Computed values

[HSE06] Si₂=N• dangling bond with added F near the polar-face Si3N4/Al0.25Ga0.75N interface, interface 2 between Al0.25Ga0.75N (N face, (000-1)) and amorphous Si3N4, 1.8 Å into the Si3N4 (remark: one site in one model): net spin polarization N↑ − N↓ in charge state 0 = 0.00 Bohr magnetons, length of the shortest bond formed by the F atom, with N, charge state 0 = 1.440 angstrom, IAO charge on the fluorine atom (q = 0) = -0.22 e
[HSE06] Si dangling bond (backed by one Ge, one O and one Si) with added O near the interface of HfO2/SiO2 on Si0.5Ge0.5(001) strained to Si, 0.6 Å inside Si0.5Ge0.5 from interface 1, the top Si0.5Ge0.5 (001) surface capped by SiO2 (remark: one site in one model; the passivant also bonds to other atoms): net spin polarization N↑ − N↓ in charge state -1 = 0.00 Bohr magnetons, length of the shortest bond formed by the O atom, with Si, charge state -1 = 1.637 angstrom, IAO charge on the oxygen atom (q = -1) = -0.92 e
[HSE06] Si_2Ge≡Ge• dangling bond with added F, near the SiO2/relaxed Si0.75Ge0.25(001) interface, at a depth of 0.9 Å in the Si0.75Ge0.25 from interface 1 (remark: one site in one model; the passivant doesn't stay bonded at the defect; the defect moves or rebonds away from this site): net spin polarization N↑ − N↓ in charge state -1 = 1 Bohr magnetons, length of the shortest bond formed by the F atom, with Si, charge state -1 = 1.671 angstrom, IAO charge on the fluorine atom (q = -1) = -0.58 e, maximum on-site spin moment from Hirshfeld partitioning, on Ge, charge state -1 = 0.56 Bohr magnetons
[HSE06] interface-adjacent O vacancy for o-HfO2(100) on a-SiO2, 3.0 Å deep on the o-HfO2 side of interface 1, site bound to 4 Hf (remark: one site in one model): net spin polarization N↑ − N↓ in charge state +2 = 0.00 Bohr magnetons, smallest Hf-Hf interatomic distance across the vacant site (charge state +2) = 3.64 angstrom
[HSE06] regular Si-Si bond with added H and OH near the interface of SiO2 on Si(001) (model 3), 1.6 angstroms inside the silicon from interface 1 (remark: one site in one model; its rebonding leaves an atom further out short of a bond; its depth differs with its charge): net spin polarization N↑ − N↓ in charge state +1 = 1 Bohr magnetons, maximum on-site spin moment from Hirshfeld partitioning, on Si, charge state +1 = 0.54 Bohr magnetons
[HSE06] P on N's site in free-standing monolayer ZrNCl (β) (remark: such sites, shapes and spins missed their lab check): total magnetic moment (spin only) in charge state 0 = 0.0 Bohr magnetons, minimum P–Zr distance for defect charge 0 = 2.41 angstrom, net atomic charge of P from Bader analysis, charge state 0 = -1.25 e
[HSE06] V_O defect in the interface region of a-HfO2 on a-In2O3, 5.0 Å from interface 1 in a-In2O3, coordinated by 4 In (remark: one site in one model; the defect moves or rebonds away from this site): net spin polarization N↑ − N↓ in charge state +2 = 0.00 Bohr magnetons, smallest In-In interatomic distance across the vacant site (charge state +2) = 3.22 angstrom
[HSE06] Si vacancy near the Si4O5N2/Si(001) interface, 5.1 Å into the Si from interface 1, at a site bonded to 4 Si (remark: one site in one model): net spin polarization N↑ − N↓ in charge state -2 = 0.00 Bohr magnetons, smallest Si-Si interatomic distance across the vacant site (charge state -2) = 2.56 angstrom
[HSE06] Ga-site vacancy close to the HfO2/GaAs(110) interface, in GaAs, 5.0 Å off interface 2, lower face (110) of GaAs against HfO2, bonded to 4 As (remark: one site in one model; the defect moves or rebonds away from this site): net spin polarization N↑ − N↓ in charge state +1 = 0.00 Bohr magnetons, smallest As-As interatomic distance across the vacant site (charge state +1) = 2.48 angstrom
[HSE06] •N≡Si2Ga dangling bond with an added F, near the interface of Si3N4 on polar-face GaN, interface 1 between GaN (Ga face, (0001)) and amorphous Si3N4, 1.1 Å into the Si3N4 (remark: one site in one model; the passivant doesn't stay bonded at the defect; the defect moves or rebonds away from this site): net spin polarization N↑ − N↓ in charge state -2 = 0.00 Bohr magnetons, length of the shortest bond formed by the F atom, with Ga, charge state -2 = 1.948 angstrom, IAO charge on the fluorine atom (q = -2) = -0.51 e
[r2SCAN+rVV10] one O atom on free-standing monolayer h-BN with a Stone-Wales defect, the relaxed defect's two sides differ, and one is called the upper, at the transition state for passing through (remark: bonds of the sheet break open; the atom heals the defect): net magnetic moment = 0.00 Bohr magnetons
[HSE06] ordinary Ge-Ge bond with 2 additional hydrogen atoms close to the interface between GeO2 and germanium(001), model 2, 0.0 angstroms inside the germanium from interface 1 (remark: one site in one model; the passivant doesn't stay bonded at the defect; the defect moves or rebonds away from this site): net spin polarization N↑ − N↓ in charge state +1 = 1 Bohr magnetons, maximum on-site spin moment from Hirshfeld partitioning, on Ge, charge state +1 = 0.44 Bohr magnetons